Simulation summary

Compound & Case & Functional & Remark & Result \\
\hline
amorphous HfO$_{2}$ covered by Co$_{3}$Ga & - & r2SCAN with HSE06 band edges & a learned potential made the glass; doubtful & p-SBH 3.802 eV \\
orthorhombic CaAg(001)/cubic Yb(100) & - & r2SCAN+rVV10 & - & interfacial work of separation 1.35 J/m^2; d$_{min}$ (film–substrate) 3.04 Å \\
I-42m Cu2HgSiTe4(110) on Pna21 BiInO3(010) & - & r2SCAN+rVV10 with HSE06 band edges & - & valence band offset of Cu$_{2}$HgSiTe$_{4}$ with respect to BiInO$_{3}$ 1.41 eV \\
Si$_{0.75}$Ge$_{0.25}$/Si(001) heterojunction with O incorporated interstitially at the interface & incorporated dose: 1.69x10^14 at/cm2 & r2SCAN meta-GGA & the alloy is an ordered stand-in; a nearly equal site gives another shift & energy change on moving from the main interface site to an interstitial site in the bulk of silicon 0.05 eV; energy of an interstitial at the interface relative to the main interface site 0.00 eV; E(interstitial in Si$_{0.75}$Ge$_{0.25}$ bulk) − E(main interface site) -0.03 eV \\
CaCu5-type ThIr$_{5}$(10$\bar{1}$0)/triclinic HfZrO$_{4}$(101) [baddeleyite (-101)] & - & r2SCAN+rVV10 & this method failed a lab check: work of separation & interfacial work of separation 2.21 J/m^2 \\
tetragonal Mo$_{5}$Si$_{3}$(100)/tetragonal PtS(101) & - & r2SCAN+rVV10 with HSE06 band edges & this method failed a lab check: a barrier's change between two metals on one substrate & n-SBH 0.77 eV; p-SBH 0.79 eV \\
cubic BN(110)/tetragonal MgF$_{2}$(100) & - & r2SCAN+rVV10 & - & interfacial work of separation 0.62 J/m^2; d$_{min}$ (film–substrate) 1.51 Å; interface dipole potential 1.71 eV \\
β-Al$_{0.5}$In$_{0.25}$Ga$_{1.25}$O$_{3}$–β-Al$_{0.5}$In$_{0.5}$GaO$_{3}$ heterointerface on a ($\bar{2}$01) β-Al$_{0.5}$In$_{0.25}$Ga$_{1.25}$O$_{3}$ substrate & - & a dielectric-dependent hybrid with spin–orbit coupling & this method failed a lab check: barrier for holes & valence band offset of β-Al$_{0.5}$In$_{0.25}$Ga$_{1.25}$O$_{3}$ with respect to β-Al$_{0.5}$In$_{0.5}$GaO$_{3}$ -0.219 eV \\
ScSi(010)/Si(001) contact with Bi dopant atoms on interfacial Si sites & incorporated dose: 1.69x10^14 at/cm2 & HSE06 hybrid DFT & a lone dopant may differ; an idealized interface; the same calculation in r2SCAN failed its lab check & ΔE vs. main interface site (Si site, Si interior) 1.24 eV; substitutional impurity energy in the third atomic plane of silicon, referenced to the principal interface site 1.25 eV; ΔE vs. main interface site (Si site, atomic layer 1 of Si) 0.00 eV; energy at the Si site in bulk ScSi relative to the main interface site 0.78 eV \\
orthorhombic Hf$_{3}$AlN(021)/chalcopyrite CuBS$_{2}$(101) & - & r2SCAN+rVV10 with HSE06 band edges & this method failed a lab check: a barrier's change between two metals on one substrate & n-SBH 1.23 eV; p-SBH 1.50 eV \\
tetragonal RuIn$_{3}$(001)/cubic Sc$_{2}$O$_{3}$(100) heterojunction & - & r2SCAN+rVV10 with HSE06 band edges & - & valence band offset of RuIn$_{3}$ with respect to Sc$_{2}$O$_{3}$ 4.08 eV; conduction band offset of RuIn$_{3}$ with respect to Sc$_{2}$O$_{3}$ -1.05 eV \\
P6/mmm VB2(10-11) on P6/mmm YSi2(10-11) & - & r2SCAN+rVV10 & - & interfacial work of separation 2.10 J/m^2; d$_{min}$ (film–substrate) 2.08 Å; work function of VB$_{2}$ minus that of YSi$_{2}$ 0.56 eV \\
Cr(110) on WO2(111) (tugarinovite structure) & - & r2SCAN+rVV10 & - & interfacial work of separation 2.59 J/m^2; interfacial work of adhesion (bounded above by 2γ of the metal) 2.59 J/m^2; contact angle 100 degrees; interfacial distance 1.49 Å \\
NbSi2 on 3C-SiC(001) & - & r2SCAN with HSE06 band edges & this method failed its lab check & n-SBH 0.22 eV; p-SBH 2.00 eV \\
GaN/amorphous Ba$_{0.7}$Al$_{0.3}$O$_{1.15}$ interface & - & r2SCAN with hybrid band edges & a learned potential made the glass; this method failed a lab check: barrier for electrons & electron injection barrier 1.307 eV \\
ML SnS$_{2}$ contacted by Y(0001) & - & r2SCAN+rVV10 with HSE06 band edges & the sheet didn't stay whole; this method failed a lab check: a barrier's change between two contacts, against spectra & n-SBH 1.386 eV; p-SBH 1.078 eV \\
interface between Ir(111) and rutile-type TiO$_{2}$(110) & - & r2SCAN+rVV10 & - & interfacial distance 1.96 Å \\
LaGe/c-BN(001) & - & r2SCAN with HSE06 band edges & this method failed its lab check & n-SBH 2.81 eV; p-SBH 2.97 eV \\
InP/In0.6875Al0.3125As0.4375P0.5625 on InP(001) & - & HSE06 with spin–orbit coupling & - & conduction band offset of In$_{0.6875}$Al$_{0.3125}$As$_{0.4375}$P$_{0.5625}$ with respect to InP 0.216 eV; valence band offset of InP with respect to In$_{0.6875}$Al$_{0.3125}$As$_{0.4375}$P$_{0.5625}$ -0.091 eV; computed E$_{g}$(InP) 1.384 eV; computed E$_{g}$(In$_{0.6875}$Al$_{0.3125}$As$_{0.4375}$P$_{0.5625}$) 1.509 eV \\
monoclinic As$_{2}$Te$_{3}$(100)/tetragonal BaHfN$_{2}$(001) heterojunction & - & r2SCAN+rVV10 with HSE06 band edges & - & valence band offset of As$_{2}$Te$_{3}$ with respect to BaHfN$_{2}$ -0.15 eV; conduction band offset of As$_{2}$Te$_{3}$ with respect to BaHfN$_{2}$ -1.62 eV \\
cubic ZrC(100)/cubic LaP(100) & - & r2SCAN+rVV10 & - & d$_{min}$ (film–substrate) 2.79 Å; interface dipole potential 0.49 eV \\
interface between Au(001) and GaN(11$\bar{2}$0) & - & r2SCAN+rVV10 & - & interfacial distance 1.96 Å \\
Nb(110) on LaAlO3(11−20) (rhombohedral perovskite structure) & - & r2SCAN+rVV10 with HSE06 band edges & - & n-SBH 1.19 eV \\
ScH$_{2}$/Si(100) & - & r2SCAN with HSE06 band edges & this method failed its lab check & n-SBH 0.15 eV; p-SBH 0.97 eV \\
YIn$_{3}$/ZnS(110) & - & r2SCAN meta-GGA & - & interfacial energy -0.33 J/m^2 \\
orthorhombic W$_{2}$C(101)/cubic Sc$_{3}$InN(110) & - & r2SCAN+rVV10 & - & interfacial work of separation 3.80 J/m^2; d$_{min}$ (film–substrate) 2.21 Å; work function of W$_{2}$C minus that of Sc$_{3}$InN 1.41 eV \\
interface between Ni(001) and HfGeO$_{4}$(112) & - & r2SCAN+rVV10 with HSE06 band edges & - & n-SBH 2.83 eV \\
Fm-3m TiN(100) on C2/m As2Te3(001) & - & r2SCAN+rVV10 with HSE06 band edges & this method failed a lab check: a barrier's change between two metals on one substrate & n-SBH 0.41 eV; p-SBH 0.25 eV \\
interface between Cd(0001) and Ru-terminated RuSi(111) & - & r2SCAN+rVV10 & - & interfacial work of separation 2.34 J/m^2; interfacial work of adhesion (bounded above by 2γ of the metal) 0.92 J/m^2; contact angle 0 degrees; interfacial distance 1.96 Å \\
cubic AlP(110)/SiO$_{2}$(100) [P4$_{1}$2$_{1}$2] heterojunction & - & r2SCAN+rVV10 with HSE06 band edges & - & valence band offset of AlP with respect to SiO$_{2}$ 3.17 eV; conduction band offset of AlP with respect to SiO$_{2}$ -2.12 eV \\
cubic La(100)/ZrSi2-type HfGe$_{2}$(010) & - & r2SCAN+rVV10 & - & interfacial work of separation 3.00 J/m^2; d$_{min}$ (film–substrate) 3.11 Å; work function of La minus that of HfGe$_{2}$ -2.43 eV \\
ZrOs2 on ZnO(0001) & - & r2SCAN meta-GGA & - & interfacial energy -1.99 J/m^2 \\